Calculated properties

crystal  symmetry  theory  result
ZrRuFePb  F-43m  PBEsol  calculated energy band gap 0.00 eV
Ta3CrW2C3  P3m1  r2SCAN  mean density of states in a window of roughly ±0.2 eV centred on EF 0.371 states/eV per atom; shear modulus (VRH average) 154.0 GPa; aggregate Young's modulus Y (VRH) 391.8 GPa; C11 514.5 GPa; C12 166.5 GPa; C13 175.3 GPa